Simulation summary

InGa₂AlO₆ in Cm by SevenNet-0 (machine-learned potential) -> isotropic shear modulus μ (Hill approximation) 57.26 GPa, polycrystalline Young's modulus (Hill) 151.8 GPa, maximum phonon frequency at Γ (simulation cell) 696.6 cm^-1, ν_VRH 0.326, longitudinal wave velocity of the polycrystalline aggregate 6.367 km s⁻¹, transverse sound velocity vt of the polycrystalline aggregate 3.238 km s⁻¹